the gas-phase ligand exchange GeCl4 + BBr3 → GeBrCl3 + BBr2Cl
functional: ωB97X-D3(BJ)
reaction entropy at 298 K and 1 bar: 20.1 J/(mol K)
zero-point contribution to the reaction enthalpy: 0.3 kJ/mol

the gas-phase silylation Co(CH2CHCH2)(CO)3 + Si2Cl6 → Co(SiCl3)(CO)3 + SiCl3CH2CHCH2
functional: ωB97X-D3(BJ)
remark: an atom bridges the metal and another atom in the product
reaction entropy at 298 K and 1 bar: 29.1 J/(mol K)
zero-point contribution to the reaction enthalpy: -2.1 kJ/mol

reaction of W(OH)2Br3 with H2O to form W(OH)3Br2 and HBr in the gas phase
functional: ωB97X-D3(BJ)
reaction entropy at 298 K and 1 bar: -3.9 J/(mol K)
zero-point contribution to the reaction enthalpy: -6.1 kJ/mol

gas-phase formation of Ta(CH3)3Cl2 and Al(CH3)2Cl from Ta(CH3)2Cl3 and Al(CH3)3 via ligand exchange
functional: ωB97X-D3(BJ)
reaction entropy at 298 K and 1 bar: 2.5 J/(mol K)
zero-point contribution to the reaction enthalpy: -0.1 kJ/mol

CpNiNO + HCl → NiCl(NO) + CpH (gas phase)
functional: ωB97X-D3(BJ)
remark: spin-contaminated
reaction entropy at 298 K and 1 bar: 36.0 J/(mol K)
zero-point contribution to the reaction enthalpy: 7.2 kJ/mol

gas-phase abstraction Rh(EtCp)(cod) + OH → Rh(cyclo[C(CHCH3)CHCHCHCH])(cod) + H2O, cod: 1,5-cyclooctadiene
functional: ωB97X-D3(BJ)
reaction entropy at 298 K and 1 bar: 18.1 J/(mol K)
zero-point contribution to the reaction enthalpy: -4.8 kJ/mol

gas-phase reaction Li(iPr-amd) + H2O → Li(OH) + HiPr-amd, iPr-amd: N,N'-diisopropylacetamidinato
functional: PBE0-D3(BJ)
remark: not checked against measurements
reaction entropy at 298 K and 1 bar: 19 J/(mol K)

reaction of YCl3 with N2H4 to form Y(NH2NH)Cl2 and HCl in the gas phase
functional: ωB97X-D3(BJ)
reaction entropy at 298 K and 1 bar: -11.6 J/(mol K)
zero-point contribution to the reaction enthalpy: -12.7 kJ/mol